Calculated properties

crystal & space group & method & volume [Å³ per atom] \\
\hline
Li₂H₄O₂BrI & #25 & r²SCAN+D3(BJ)-ATM & 14 \\